According to r2SCAN, LaMgPtZn2 in Imm2 has a shear modulus of 25.0 GPa, a Young modulus of 67.6 GPa, a Poisson ratio (ν) of 0.35, a D_calc of 7.92 g/cm^3, a bulk modulus B of 75.6 GPa and a universal elastic anisotropy index of 0.81.